Calculated properties

monoclinic Sn5Si3 (tin silicide) (Cm, monoclinic) was studied in DFT-HSE06, where its E_f equals 0.14 eV/atom.

Within PET-OMAD-S (machine-learned potential), tetragonal BaAu2P2 (barium gold phosphide) (I4/mmm, tetragonal) is found to have an arithmetic mean of the Voigt and Reuss shear moduli of 28.18 GPa, a Hill Young's modulus EH of 76.23 GPa, an elastic stiffness coefficient c11 of 114.1 GPa, an elastic stiffness coefficient c12 of 63.50 GPa, an elastic stiffness coefficient c13 of 72.53 GPa and an elastic stiffness coefficient c33 of 135.8 GPa.

Within DFT-r2SCAN, cubic Nb-Pd-Pt compound Nb6PdPt (Pm-3, cubic) is found to have a density of states N(E) averaged over approximately EF ± 0.4 eV of 1.058 states/eV per atom, an arithmetic mean of the Voigt and Reuss shear moduli of 86.04 GPa, a Hill Young's modulus EH of 226.8 GPa, a Γ-point frequency of the computational cell's topmost phonon branch of 265.3 cm^-1, a mixing energy relative to Nb3Pt and Nb3Pd in the Pm-3n structure of -2.344 meV/atom and a VRH Poisson's ratio of 0.318.

Within DFT-r2SCAN, SiO2 (C2) (+1.5% uniaxial strain along [100]) is found to have a strain energy of 0.774 meV/atom and a σ (uniaxial, tension positive) of 0.996 GPa.

Within SevenNet-l3i5 (machine-learned potential), Ag2CdPbTe4 (I-42m) is found to have a bulk modulus K of 29 GPa.

tetragonal W-Mo-Pd compound W2MoPd (P4/mmm, tetragonal) was studied in MS2 (remark: doubtful: it includes the strain energy of another functional's geometry), where its E_f equals 0.23 eV/atom.

monoclinic In2SnI4 (indium tin iodide) (C2/m, monoclinic) (P = 1 GPa) was studied in DFT-PBEsol, where its density ρ equals 5.704 g cm⁻³, its mean nearest-neighbour (NN) spacing equals 3.153 angstrom, its shortest I–neighbor distance in the first coordination shell equals 3.127 angstrom, its longest I–neighbour distance in the first coordination sphere equals 3.822 angstrom and its volume strain εV equals -16.83 %.

monoclinic Au-Mn-Cu compound Au8Mn3Cu (C2/m, monoclinic) was studied in DFT-PBEsol, where its magnetic moment per atom equals 0.97 μ_B/atom.